A sheet of BiSbO2Br2 was studied in PBE0@PBE, where its electron affinity (EA) equals 4.35 eV.

A two-dimensional structure of VReS4 was studied in HSE06, where its electron affinity (EA) equals 4.88 eV.

A (001) slab of rock-salt SnTe (film 15.7 angstroms in thickness) was studied in HSE06, where its electron affinity (EA) equals 3.73 eV. Experiment gives SnTe (cubic, Fm-3m) an electron affinity of 4.5 eV (298 K).

Within PBEsol, a (11-20) slab of Al2PSb [P3m1] (film 8.2 angstroms in thickness) is found to have an electron affinity (EA) of 3.93 eV.

A (11-20) slab of MgZn3O4 [P3m1] (film 4.9 angstroms in thickness) was studied in HSE06@PBE, where its electron affinity (EA) equals 3.66 eV.

A (100) slab of CuNbO3 [C2/m] (film 5.1 angstroms in thickness) was studied in AM05, where its electron affinity (EA) equals 4.27 eV.

Within PBEsol, a (001) slab of ZrGeO4 [I41/a] (film 10.5 angstroms in thickness) is found to have an electron affinity (EA) of 3.77 eV.

A two-dimensional structure of 4H-CdI2 [P63mc] (1-layer) was studied in HSE06@PBE, where its electron affinity (EA) equals 3.56 eV.

The (110) surface of NaAgO [F-43m] (5.9 Å film) was studied in PBE, where its electron affinity (EA) equals 3.30 eV.

Within LAK, a (100) slab of MgBi2O6 [P42/mnm] (film 9.7 angstroms in thickness) is found to have an electron affinity (EA) of 7.24 eV.

A (100) surface slab of LaSbTe (ca. 9 Å thick, in the ordered crystal's own setting) was studied in r²SCAN, where its electron affinity (EA) equals 4.16 eV.

Within PBE0@PBE, the (10-11) surface of ilmenite NaSbO3 [R-3] (13.5 Å film) is found to have an electron affinity (EA) of 3.88 eV.

Within PBE+U, the (001) surface of ZnSnO3 [C2/m] (17.6 Å film) is found to have an electron affinity (EA) of 6.23 eV.

A (11-20) slab of AgBiPI [R3m] (film 4.1 angstroms in thickness) was studied in PBEsol+D3(BJ), where its electron affinity (EA) equals 3.78 eV.

The (11-20) surface of Ga2Al3As5 [Cm] (8.0 Å film) was studied in r²SCAN, where its electron affinity (EA) equals 4.06 eV.

Within PBEsol, a (010) slab of In4GaAs2Sb3 [Cm] (film 6.7 angstroms in thickness) is found to have an electron affinity (EA) of 4.55 eV.

Within PBEsol, a (001) slab of PbCl2-type BaCl2 (film 9.4 angstroms in thickness) is found to have an electron affinity (EA) of 1.57 eV.

A sheet of Si3H [P-3m1] (2 layers) was studied in WC, where its electron affinity (EA) equals 3.80 eV.

A sheet of ZnGeCl6 [C2] (2 layers) was studied in PBEsol+D3(BJ), where its electron affinity (EA) equals 5.07 eV.

Within PBEsol, a (001) slab of rutile HfO2 (film 8.0 angstroms in thickness) is found to have an electron affinity (EA) of 1.92 eV. Experiment gives HfO2 (phase not stated) an electron affinity of 2.5 eV.

Within HSE06@PBE, a (110) slab of Pb3SSeTe [I4mm] (film 9.3 angstroms in thickness) is found to have an electron affinity (EA) of 3.48 eV.

A (11-20) surface slab of KBiS2 (~10 Å thick, outermost K replaced by Na) was studied in WC, where its electron affinity (EA) equals 3.61 eV.

The (001) surface of ZnBi [Pbca] (8.3 Å film) was studied in PBE, where its electron affinity (EA) equals 3.83 eV.

Within HSE06@PBE, the (001) surface of rock-salt LiBr [Fm-3m] (16.2 Å film) is found to have an electron affinity (EA) of 1.29 eV.

Within PBE+D3(BJ), a two-dimensional structure of WMoS4 [Pm] (1-layer) is found to have an electron affinity (EA) of 3.98 eV.

Within PBE, the (11-20) surface of Na2TaNbO6 [R-3] (11.0 Å film) is found to have an electron affinity (EA) of 3.75 eV.

A (10-10) slab of h-BN-type MgO (film 18.1 angstroms in thickness) was studied in HSE06@PBE, where its electron affinity (EA) equals 1.83 eV. In experiments on MgO (Fm-3m), the electron affinity is 1.2 eV.

A (001) slab of Al4GeO8 [C2/m] (film 22.7 angstroms in thickness) was studied in LAK, where its electron affinity (EA) equals 3.92 eV.

A (11-20) slab of Mg2CdZnO4 [P3m1] (film 5.1 angstroms in thickness) was studied in SCAN, where its electron affinity (EA) equals 3.84 eV.

A (110) surface slab of ThSiO4 (~13 Å thick, outermost O replaced by Se) was studied in r²SCAN, where its electron affinity (EA) equals 3.74 eV.

The (100) surface of In2GaP3 [I-4m2] (4.1 Å film) was studied in PBE+D3(BJ), where its electron affinity (EA) equals 3.87 eV.

A (11-20) slab of InAl2N2P [P3m1] (film 5.2 angstroms in thickness) was studied in r²SCAN, where its electron affinity (EA) equals 4.43 eV.